RPBE//rev-vdW-DF2 predicts that the dissociation of adsorbed PH<sub>3</sub> into adsorbed PH<sub>2</sub> and H on Mo(110) (remark: no saddle, as the path falls straight to the products; a reactant or product has no intact minimum; further bonds break past the saddle) has a peak energy of the proposed reaction pathway with respect to the gaseous reactant of -1.11 eV.
ωB97M-V//ωB97X-D3(BJ) predicts that the post-reaction complex of the ligand exchange Co(CH<sub>2</sub>CHCH<sub>2</sub>)(CO)<sub>3</sub> + BH<sub>3</sub> → CoH(CO)<sub>3</sub> + BH<sub>2</sub>CH<sub>2</sub>CHCH<sub>2</sub> in the gas phase (2S+1 = 1) (remark: not checked against measurements) has an enthalpy relative to the separated reactants at 298 K of -64.7 kJ/mol.
r²SCAN-D4/SMD//B3LYP-D4 predicts that Si–N bond cleavage by H<sub>3</sub>PO<sub>4</sub> together with H<sub>3</sub>O⁺ in the silicon nitride cluster model Si(NH<sub>2</sub>)<sub>3</sub>-NH<sub>2</sub> in aqueous solution (3 more waters included explicitly, 1 mol dm⁻³ etchant with its components already associated, proceeds associatively) (remark: this method missed its lab check) has a ΔG(isolated reactants → TS3) at 25 °C with the Si-O bond forming in TS3 of -99.9 kJ/mol, a ΔG(separated reactants → adduct Int4) at 25 °C of -151.9 kJ/mol, a G(fifth intermediate, adduct) − G(separated reactants) at 25 °C of -148.8 kJ/mol, a Gibbs free energy of intermediate 6 (adduct) relative to the separated reactants at 25 °C of -200.8 kJ/mol, a Gibbs energy change from the separated reactants to the fifth transition state (Si–N bond rupture) at 25 °C of -136.9 kJ/mol and a Gibbs free energy change from the separated reactants to the product complex at 25 °C of -202.0 kJ/mol.
r²SCAN+rVV10 predicts that the reaction Si-H* + GaMe3 → Si-GaMe2* + CH4 (ligand exchange on a hydrogen-ended surface) on H-saturated Si(100)-(2×1) dimer surface, one H per dimer atom (A = 1.18 nm² per surface cell) (remark: not checked against measurements) has an adsorption energy before reaction, E(adsorbed) − E(separated) of -0.44 eV, an E<sub>rxn</sub> (separated products vs. separated reactants) of -0.93 eV, a pre-desorption reaction energy, from separated reactants to adsorbed products of -1.10 eV and an energy of desorption of the gaseous product of 0.17 eV.
r²SCAN-D4//rev-vdW-DF2 predicts that solid Hf(C14H18Si2)(NEt2)2 (C14H18Si2 has SMILES C[Si]1(C)c2ccc[c-]2[Si](C)(C)c2ccc[c-]21) (molecular crystal, space group P21/c, Z = 4 in the primitive cell, hypothetical structure based on the Zr analogue) (remark: the same calculation in rev-vdW-DF2 missed its lab check on differences between like compounds) has an electronic energy change on sublimation (no vibrational terms) of 125.0 kJ/mol, an enthalpy of sublimation at 298 K, estimated as the static sublimation energy minus 2RT of 120.1 kJ/mol and a van der Waals (D4) contribution to the static-lattice sublimation energy of 92.0 kJ/mol.
DFT (r2SCAN) predicts that Si<sub>In</sub>-F<sub>O</sub> in bixbyite indium(III) oxide (Ia-3) (charge +2, on the In site with 6 O at 2.13 to 2.23 Å, atom: O with 1 Si at 1.69 Å and 2 In at 2.32 to 2.49 Å, 1.7 Å from the defect) has a ground-state Bader charge of O of -1.49 e and a Bader charge difference Δq of O (defective minus pristine crystal) of -0.20 e.
DFT (r2SCAN) predicts that N<sub>i</sub>-H<sub>i</sub> in 4H-silicon carbide (P6<sub>3</sub>mc) (spin state with total moment 1 μB for defect charge +1 and 0 μB for defect charge 0) (remark: such values missed their lab check) has a reorganisation energy λ for q = +1, starting at the q = 0 equilibrium geometry of 0.41 eV, a Huang–Rhys S of the final charge state +1 after a vertical transition at the geometry of charge state 0 of 4.8, an energy of the effective phonon mode at charge +1, 1D configuration coordinate for the +1/0 transition of 79 meV, a reorganisation energy λ for q = 0, starting at the q = +1 equilibrium geometry of 0.45 eV, a Huang–Rhys S of the final charge state 0 after a vertical transition at the geometry of charge state +1 of 5.0 and an energy of the effective phonon mode at charge 0, 1D configuration coordinate for the +1/0 transition of 85 meV.
DFT-PBEsol predicts that polar o-ZrO<sub>2</sub> with 6.25% of the cations replaced by Cr and 1.56% of the O sites left vacant as compensation (zero external stress, single Zr<sub>30</sub>Cr<sub>2</sub>O<sub>63</sub> SQS cell, concerted ferroelectric switching via tetragonal geometry) (remark: the same calculation in r2SCAN+rVV10 missed its lab check; real films switch at far lower fields) has an intrinsic coercive field from the maximum slope of the switching path, forward of 15.6 MV/cm and a homogeneous-switching coercive field from the path's steepest slope, backward of 10.7 MV/cm.